Simulation summary

According to HSE06 hybrid DFT, LiBaHg2F8 in P-1 has a maximum absolute site-projected moment within Hg spheres of 0.16 μB and a maximum absolute site-projected moment within F spheres of 0.14 μB.
At the HSE06 hybrid DFT level, CuRh2O6 in Pmn2_1 shows a maximum absolute site-projected moment within Cu spheres of 1.07 μB, a maximum absolute site-projected moment within Rh spheres of 0.64 μB and a maximum absolute site-projected moment within O spheres of 0.38 μB.
According to HSE06 hybrid DFT, Sr2CuGe2O7 in P-421m has a maximum absolute site-projected moment within Cu spheres of 0.77 μB.
At the HSE06 hybrid DFT level, SrMnF6 in R-3m shows a maximum absolute site-projected moment within Mn spheres of 2.52 μB.
According to HSE06 hybrid DFT, KLiHg2F8 in P-1 has a maximum absolute site-projected moment within Hg spheres of 0.35 μB and a maximum absolute site-projected moment within F spheres of 0.17 μB.
According to HSE06 hybrid DFT, CsTlIrF6 in P312 has a maximum absolute site-projected moment within Ir spheres of 0.55 μB.
According to HSE06 hybrid DFT, T′-praseodymium cuprate in I4/mmm (remark: 4f moments left out) has a maximum absolute site-projected moment within Cu spheres of 0.66 μB. As measured, it has an ordered moment of 0.4 μB (for Cu, neutron scattering).
At the HSE06 hybrid DFT level, Li8NbO6 in P-1 shows a maximum absolute site-projected moment within Nb spheres of 0.47 μB.
At the HSE06 hybrid DFT level, V2BrCl3 in C2/m shows a maximum absolute site-projected moment within V spheres of 2.49 μB.
At the HSE06 hybrid DFT level, Fe3Sb(PO4)4 in Pm shows a maximum absolute site-projected moment within Fe spheres of 4.02 μB, a maximum absolute site-projected moment within Sb spheres of 0.16 μB and a maximum absolute site-projected moment within O spheres of 0.12 μB.
According to HSE06 hybrid DFT, TlSn2MoF8 in P-1 has a maximum absolute site-projected moment within Mo spheres of 1.76 μB.
According to HSE06 hybrid DFT, CaCo3Rh4O12 in Im-3 has a maximum absolute site-projected moment within Co spheres of 1.78 μB, a maximum absolute site-projected moment within Rh spheres of 0.14 μB and a maximum absolute site-projected moment within O spheres of 0.10 μB.